Calculated properties

crystal & system & method & remark & result \\
\hline
hydrogenated amorphous silicon carbide (a-SiC:H, 42 at.% H, Si$_{40}$C$_{44}$H$_{60}$ cell) & reaction Si-Si + HBr → Si-Br + H-Si of one molecule with one Si-Si bond, at one 2.39 Å bond picked for a low transition state, for a low product and as typical, with the attacked Si bonded to 2 C and 2 Si, and the leaving Si to 1 H, 2 C and 1 Si at angles of 98°, 116° and 116° to the bond, in the product & r2SCAN+rVV10 & the glass is a bond-switching model & Bader charge on Si at the site of attack 1.82 e; partial charge (Bader) on the leaving Si 2.72 e; net Bader charge on the reacting molecule's Br -0.68 e; Bader charge q(H) of the transferred atom -0.68 e \\
fluorosilicate glass (SiOF) with 7% F (modelled as Si36F8O68) & reaction Si-F + H2S → Si-SH + HF of one molecule with one Si-F bond, at one 1.58 Å bond picked as typical, with the attacked Si bonded to F at 1.58, O at 1.60, O at 1.62 and O at 1.62 Å, and the leaving F to 1 Si, at the transition state & r2SCAN+rVV10 & the glass is a bond-switching model & Bader charge on Si at the site of attack 3.17 e; partial charge (Bader) on the leaving F -0.78 e; net Bader charge on the reacting molecule's S -0.41 e; Bader charge q(H) of the transferred atom 0.44 e \\
organosilicate glass (SiCOH) with one methyl group to each Si (modelled as Si22C22O33H66) & reaction Si-CH3 + HBr → Si-Br + CH4 of one molecule with one Si-CH3 bond, at one 1.84 Å bond picked for a low transition state, with the attacked Si bonded to 3 O and 1 C, and the leaving C to 3 H and 1 Si at angles of 111°, 111° and 112° to the bond, with the molecule beside it, before it reacts & r2SCAN+rVV10 & the glass is a bond-switching model & Bader charge on Si at the site of attack 3.14 e; partial charge (Bader) on the leaving C -0.78 e; net Bader charge on the reacting molecule's Br -0.29 e; Bader charge q(H) of the transferred atom 0.27 e \\
porous OSG (SiCOH) with CH3/Si = 2/3 (Si$_{27}$C$_{18}$O$_{45}$H$_{54}$ cell) & reaction Si-CH3 + H2S → Si-SH + CH4 of one molecule with one Si-CH3 bond, at one 1.84 Å bond picked as typical, with the attacked Si bonded to 3 O and 1 C, and the leaving C to 3 H and 1 Si at angles of 110°, 111° and 111° to the bond, in the product & r2SCAN+rVV10 & the glass is a bond-switching model & Bader charge on Si at the site of attack 3.13 e; net Bader charge on the reacting molecule's S -0.66 e \\